formula, case, method, remark, result
CH3-terminated amorphous SiO2 (4.1 Si-CH3 nm⁻²), "O atom (in C5H10O2; bonded to C, and to Si of the surface) of reacted tBuCOOH (turned into C6H13O2 (with CH3 from the slab, on Si)), adsorbed at an areal density of 0.69/nm²", HSE06 ΔSCF on r2SCAN+rVV10 geometries, "its lab check passed, but had no case like this; one small patch, and a learned potential made the glass; other products may be lower", "O 1s core ionization energy (relative to the vacuum level of the surface with no adsorbate, calibrated using one experimental peak) 536.76 eV; ΔBE(O 1s) vs. the substrate peak -0.52 eV"
pristine iridium (111) substrate, "O atom (bonded to C, and to Ir of the surface) of intact adsorbed acetone, adsorbed at an areal density of 0.98/nm²", RPBE ΔSCF on r2SCAN+rVV10 geometries, -, oxygen 1s electron binding energy below the Fermi level after calibration against a single experimental peak 531.85 eV
"hydroxylated monoclinic HfO2(-111), with 2.3 terminal OH and 2.3 bridging OH per nm²", "surface O atom (bonded to H and Hf, and to C of the adsorbate; 0.3 Å above the adsorbate-free surface's top heavy atom) beside intact adsorbed acetone, coverage 0.76 per nm²", HSE06 ΔSCF on r2SCAN+rVV10 geometries, "its lab check passed, but had no case like this; a bond of the surface opens", "O 1s core ionization energy (relative to the vacuum level of the surface with no adsorbate, calibrated using one experimental peak) 538.13 eV; ΔBE(O 1s) vs. the substrate peak 2.94 eV"
clean TiN(100), "O atom (bonded to C, and to Ti of the surface; accepting an H bond from O) of intact adsorbed hexafluoroacetylacetone (enol), adsorbed at an areal density of 0.86/nm²", RPBE ΔSCF on r2SCAN+rVV10 geometries, "its lab check passed, but had no case like this; at best metastable, as a reacted form is lower", oxygen 1s electron binding energy below the Fermi level after calibration against a single experimental peak 531.42 eV
clean monoclinic ZrO2(-111) surface, "O atom (bonded to C, and to Zr of the surface; accepting an H bond from O) of intact adsorbed acetylacetone (enol), adsorbed at an areal density of 0.75/nm²", HSE06 ΔSCF on r2SCAN+rVV10 geometries, "its lab check passed, but had no case like this; at best metastable, as a reacted form is lower", "O 1s core ionization energy (relative to the vacuum level of the surface with no adsorbate, calibrated using one experimental peak) 535.88 eV; ΔBE(O 1s) vs. the substrate peak 0.70 eV"
"hydroxylated hexagonal La2O3(0001), with 10.0 OH per nm²", surface O atom (bonded to 4 La; 2.4 Å below the surface's top heavy atom; one of 5 alike), r2SCAN ΔSCF on r2SCAN+rVV10 geometries, "its lab check passed, but had no case like this; one of several forms of this termination; the surface is metastable, as it has a lower form; a little less sure, as it converged slowly", O 1s photoelectron peak position on a vacuum-referenced binding-energy scale calibrated with one experimental line 532.16 eV
p(2×2) asymmetric-dimer phase of clean Si0.5Ge0.5(100), "O atom (in ClMoO2; bonded to Mo, and to Si of the surface) of reacted MoO2Cl2 (split into ClMoO2 (on Ge and Si) and Cl (on Si)), adsorbed at an areal density of 0.82/nm²", HSE06 ΔSCF on r2SCAN+rVV10 geometries, "its lab check passed, but had no case like this; one random arrangement of the alloy; other products may be lower; less sure, as electrons probably drifted into a level that the hole pulls down", "O 1s core ionization energy (relative to the vacuum level of the surface with no adsorbate, calibrated using one experimental peak) 535.88 eV"
hydroxylated (0001) surface of α-Al2O3 with a bridging OH density of 15.3 nm⁻², "surface O atom (bonded to H and 2 Al, and to Ge of the adsorbate; donating 2 H bonds to O; 0.1 Å above the adsorbate-free surface's top heavy atom) beside intact adsorbed GeCl2, adsorbed at an areal density of 0.73/nm²", HSE06 ΔSCF on r2SCAN+rVV10 geometries, "its lab check passed, but had no case like this", "O 1s core ionization energy (relative to the vacuum level of the surface with no adsorbate, calibrated using one experimental peak) 536.11 eV; ΔBE(O 1s) vs. the substrate peak 1.95 eV"
"bare (010) surface of NiSi (space group Pnma, b < a and b < c)", "O atom (bonded to 2 Si of the surface) of reacted NO (split into N (on Ni and Si) and O (on Si)), adsorbed at an areal density of 0.89/nm²", r2SCAN ΔSCF on r2SCAN+rVV10 geometries, "its lab check passed, but had no case like this; the thin slab distorts; the surface is metastable, as it has a lower form; other products may be lower", oxygen 1s electron binding energy below the Fermi level after calibration against a single experimental peak 530.42 eV
pristine molybdenum (110) substrate, "O atom (bonded to C, and to Mo of the surface) of intact adsorbed Mo(CO)6, adsorbed at an areal density of 0.89/nm²", RPBE ΔSCF on r2SCAN+rVV10 geometries, "its lab check passed, but had no case like this; partly dissociated, with a bond stretched by over 18%", oxygen 1s electron binding energy below the Fermi level after calibration against a single experimental peak 531.06 eV
"CoSi2(111) without adsorbates, its outer trilayer consisting of one Co plane between two Si planes", "O atom (bonded to C) of intact adsorbed CO, adsorbed at an areal density of 0.91/nm²", r2SCAN ΔSCF on r2SCAN+rVV10 geometries, "its lab check passed, but had no case like this", oxygen 1s electron binding energy below the Fermi level after calibration against a single experimental peak 531.94 eV
"Si(111) with a full monolayer of H, one bound to each top Si atom", "O atom (in H2O4Ru; bonded to Ru, and to 2 Si of the surface; one of 2 alike) of reacted RuO4 (split into Ru (on Si), 2 × OH (with H from the slab, on Si) and 2 × O (on Si)), adsorbed at an areal density of 0.87/nm²", r2SCAN ΔSCF on r2SCAN+rVV10 geometries, "its lab check passed, but had no case like this; other products may be lower; less sure, as electrons probably drifted into a level that the hole pulls down", "O 1s core ionization energy (relative to the vacuum level of the surface with no adsorbate, calibrated using one experimental peak) 536.30 eV"